Within DD-RSH-CAM, a missing selenium atom in S₅SeSr₆ [C2/m] (remark: further charges may be stable) is found to have a (2+/+) charge transition level above the VBM of 2.14 eV, a (2+/+) charge transition level below the CBM of 2.01 eV, a (+/0) charge transition level above the VBM of 3.33 eV and a (+/0) charge transition level below the CBM of 0.82 eV. A vacancy of Al next to a vacancy of N in wurtzite AlN [P63mc] was studied in r²SCAN, where its (3+/2+) charge transition level above the VBM equals -0.24 eV, its (2+/+) charge transition level above the VBM equals 0.69 eV, its (+/0) charge transition level above the VBM equals 1.21 eV, its (0/-) charge transition level above the VBM equals 1.72 eV and its (-/2-) charge transition level above the VBM equals 2.03 eV. Si on Sc's site next to a vacancy of Sc in cubic Sc2O3 [Ia-3] was studied in r²SCAN (remark: the host may rearrange around Si_Sc–v_Sc(+1)), where its (+/2-) charge transition level above the VBM equals 0.99 eV. A cobalt-for-dysprosium substitution in DyKS₂ [R3̄m] was studied in HSE (remark: 4f levels left out), where its (3+/2+) charge transition level above the VBM equals 0.16 eV, its (3+/2+) charge transition level below the CBM equals 3.05 eV, its (2+/+) charge transition level above the VBM equals 0.26 eV, its (2+/+) charge transition level below the CBM equals 2.95 eV, its (-/2-) charge transition level above the VBM equals 3.12 eV and its (-/2-) charge transition level below the CBM equals 0.10 eV.